With DFT-PBEsol, we obtain for T1-phase sodium metaniobate (ε_biax = -1.5% in the (001) plane) (remark: doubtful) a mean electron mass of 0.44 electron masses.
With DFT-r2SCAN, we obtain for tetragonal ScSi2NbO8 in #119 (ε_biax = -2.4% in the (110) plane) a hole mass (harmonic mean over directions) of 2.361 m_e, an energy relative to the unstrained cell of 14.49 meV/atom and a mean in-plane stress, positive in tension of -9.129 GPa.